Computed values

When LiBiO<sub>3</sub> [R-3] is calculated with MACE-MPA-0 (machine-learned potential), the lowest q = 0 optical phonon frequency ν<sub>opt</sub> (minus sign if imaginary) is 81.95 cm⁻¹.